When SnGeSi₈ in P1 is calculated with r²SCAN (remark: doubtful: it includes the strain energy of another functional's geometry), the mixing enthalpy with respect to C2 GeSi₄ and C2 SnSi₄ is 4.575 meV/atom.